DFT results

| formula | theory | remark | reaction energy (each species adsorbed separately) [eV] |
|---|---|---|---|
| the reaction CCCC* → 2 C2* on Ru(0001) | rev-vdW-DF2 | not checked against measurements | -0.22 |